DFT results

ZrNbN₂ (space group Pmm2, No. 25), on the lattice of TaNbN2; PBEsol; D(E) averaged from about 0.2 eV below to about 0.2 eV above EF 0.467 states/eV per atom; average Fermi velocity 3.701 10⁵ m/s